{"formula": "Janus SnSSe", "sg": "#156", "xc": "RPBE", "remark": "doubtful: it includes the strain energy of another functional's geometry", "energy of formation [eV per atom]": -0.22}
{"formula": "orthorhombic PtNi3", "sg": "#47", "xc": "PET-OMat-S (machine-learned potential)", "energy of formation [eV per atom]": -0.05}
{"formula": "tetragonal PbCuPF", "sg": "#123", "xc": "PBEsol", "energy of formation [eV per atom]": -0.54}
{"formula": "orthorhombic RuOS", "sg": "#65", "xc": "PBEsol", "energy of formation [eV per atom]": -0.69}
{"formula": "monoclinic HfZrTi2S8", "sg": "#6", "xc": "MACE-MPA-0+D3(BJ) (machine-learned potential)", "energy of formation [eV per atom]": -1.47}
{"formula": "rhombohedral CoCu3Al3", "sg": "#160", "xc": "PBEsol", "energy of formation [eV per atom]": -0.14}
{"formula": "NbMo2GeSi5", "sg": "Cm", "xc": "revTPSS", "remark": "doubtful: it includes the strain energy of another functional's geometry", "energy of formation [eV per atom]": -0.58}
{"formula": "CaCdPCl", "sg": "Pmm2", "xc": "PBE", "energy of formation [eV per atom]": -0.99}
{"formula": "rhombohedral PbSiGe2", "sg": "#160", "xc": "PBE", "energy of formation [eV per atom]": 0.24}
{"formula": "orthorhombic Ga2AlBP4", "sg": "#25", "xc": "rVV10", "energy of formation [eV per atom]": 0.13}
{"formula": "cubic Au6SbAsO8", "sg": "#195", "xc": "LDA", "remark": "doubtful: it includes the strain energy of another functional's geometry", "energy of formation [eV per atom]": -0.31}
{"formula": "rhombohedral Ag3BO3", "sg": "#167", "xc": "BLYP", "remark": "doubtful: it includes the strain energy of another functional's geometry", "energy of formation [eV per atom]": -1.06}
{"formula": "tetragonal Ti4CN2", "sg": "#139", "xc": "PBEsol", "energy of formation [eV per atom]": -1.43}
{"formula": "cubic CuAl", "sg": "#221", "xc": "PBEsol", "energy of formation [eV per atom]": -0.16, "experiment": "CuAl (C2/m): formation enthalpy -9.5 kcal/mol, or -0.206 eV/atom (298 K)"}
{"formula": "cubic CdCoO3", "sg": "#221", "xc": "PBEsol", "energy of formation [eV per atom]": -0.76}
{"formula": "cubic BaTiO3", "xc": "RPBE", "energy of formation [eV per atom]": -2.91, "experiment": "BaTiO3 (P4mm): formation enthalpy -394.8 kcal/mol"}
{"formula": "orthorhombic KLaHf2O6", "sg": "#38", "case": "initial space group Cm", "xc": "PBE", "energy of formation [eV per atom]": -3.31}
{"formula": "rhombohedral Cd2SSe", "sg": "#166", "xc": "rev-vdW-DF2", "energy of formation [eV per atom]": -0.59}
{"formula": "tetragonal CuInV2O6", "sg": "#123", "xc": "PBEsol", "energy of formation [eV per atom]": -1.65}
{"formula": "tetragonal PdMnSb", "sg": "#119", "xc": "WC", "remark": "not the ground state; doubtful: it includes the strain energy of another functional's geometry", "energy of formation [eV per atom]": -0.16}
{"formula": "NaBO2", "sg": "P21/c", "xc": "WC", "remark": "doubtful: it includes the strain energy of another functional's geometry", "energy of formation [eV per atom]": -2.26, "experiment": "NaBO2 (trigonal, R-3c): formation enthalpy -976 kJ/mol (298 K)"}
{"formula": "monoclinic GeSi3C3Sn", "sg": "#5", "xc": "SCAN", "energy of formation [eV per atom]": 0.26}
{"formula": "rhombohedral GaAlPSb", "sg": "#160", "xc": "LDA", "energy of formation [eV per atom]": -0.24}
{"formula": "YSc2In2N5", "sg": "Imm2", "xc": "PET-MAD-S 1.6 (machine-learned potential)", "energy of formation [eV per atom]": -1.25}